First-principles data

When the bismuth gold selenide BiAuSe₂ [R-3m, No. 166] is calculated with r2SCAN+rVV10, the theoretical energy band gap is 0.00 eV. We ran r²SCAN on the sodium bismuth oxide Na₃Bi₅O₁₂ [Pm, No. 6] and found that its D_calc is 7.78 g cm⁻³, its energy relative to competing phases is 42 meV per atom, its cohesive energy (E_coh) is 3.68 eV per atom and its density of states at the Fermi energy is 0.11 per eV per atom. When the silver indium gallium sulfide Ag₂InGaS₄ [I-4, No. 82] is calculated with r2SCAN+rVV10, the net magnetization is 0.00 μB/atom. When Al₃O₄F [Cc, No. 9] is calculated with r²SCAN, the theoretical minimum vertical gap between the valence and conduction bands is 6.36 eV. We ran DD-r2SCANH with spin-orbit coupling on Cs₂P₄S₁₁ [C2, No. 5] and found that its theoretical energy band gap is 4.16 eV. When the thorium protactinium nitride ThPaN₂ [R-3m, No. 166] is calculated with r²SCAN, the volume is 16.1 Å³/atom. We ran r2SCAN+rVV10 on the rubidium hafnium sulfide RbHf₂S₄ [P2₁/m, No. 11] (no spin) and found that its ΔEf is -1.83 eV per atom. We ran r²SCAN on V3Al [P4/mmm] and found that its volume is 14.2 Å³/atom. We ran r²SCAN on Rb2GeH6 [Fm-3m] and found that its ΔEf is -0.09 eV per atom. When the strontium cadmium tungsten oxide Sr₂CdWO₆ [C2/m, No. 12] is calculated with r²SCAN, the D_calc is 6.89 g cm⁻³, the energy relative to competing phases is 10 meV per atom and the cohesive energy (E_coh) is 5.59 eV per atom. We ran r²SCAN on Lu₂CTe [R-3m, No. 166] and found that its D_calc is 9.88 g cm⁻³, its energy relative to competing phases is 12 meV per atom, its cohesive energy (E_coh) is 5.68 eV per atom and its density of states at the Fermi energy is 0.11 per eV per atom. When Be2Al2Se5 [P21] is calculated with r2SCAN+rVV10, the theoretical energy band gap is 3.21 eV. When the cesium iron arsenide CsFe₂As₂ [I4/mmm, No. 139] is calculated with r²SCAN, the G is 25 GPa and the modulus of elasticity in tension is 61 GPa. We ran r²SCAN on the Pt-Cd-Zn compound PtCd₂Zn₂ [Pn-3m, No. 224] and found that its ΔEf is -0.22 eV per atom. We ran r²SCAN on the uranium manganese carbide UMnC₂ [Pnma, No. 62] and found that its volume is 11.8 Å³/atom. We ran r²SCAN on α-cesium tin triiodide and found that its ΔEf is -1.05 eV per atom.